| crystal | space group | observed | functional | magnetic moment [μB per atom] |
|---|---|---|---|---|
| Fe2O6PbTi | R3 | - | LDA | 0.00 |
| L12 FePd3 | - | saturation moment per atom = 1.1 μB (Cu3Au type, polycrystal, atomically ordered, extrapolated to 0 K, magnetisation) | r2SCAN | 1.10 |